Compound; Symmetry; System; Functional; Remark; Result
romarchite (SnO); -; O monovacancy, spin magnetic moments of 0 and 1 μB in charge states +2 and +1, respectively; HISS; "one charge is never the lowest (negative U); from an extrapolated curve; such values missed their lab check"; "relaxation energy (charge +1, from the geometry of charge +2) 0.73 eV; Huang Rhys factor (charge +1, from the geometry of charge +2) 38"
Cu; Fm3̄m, cubic; vacancy-mediated migration of Y, occupying the Cu lattice site, associated with a missing Cu atom; PBEsol on r2SCAN geometries; not checked against measurements; "migration barrier (in all three dimensions) 0.88 eV; solute-vacancy binding energy (positive if they attract) 0.73 eV"
amorphous HfO2 with 6.7 OH per nm²; -; "surface Hf atom (bonded to 6 O, and to N of the adsorbate; 3.2 Å below the adsorbate-free surface's top heavy atom) beside intact adsorbed SiH3(NMe2), coverage 0.84 per nm²"; PBEsol ΔSCF on r2SCAN+rVV10 geometries; "its lab check passed, but had no case like this; one small patch, and a learned potential made the glass; its calibration, in a metal, may not carry over; less sure for a transition metal in a compound"; core-level Hf 4f7/2 binding energy (from the vacuum level of the adsorbate-free surface, calibrated to one measured line) 20.40 eV
an intermediate of the gas-phase ligand exchange TaI5 + TiCl4 → TaClI4 + TiCl3I; -; singlet, with both the old and the new bonds; ωB97M-V//ωB97X-D3(BJ); not checked against measurements; enthalpy at 298 K relative to the separated reactants -29.2 kJ/mol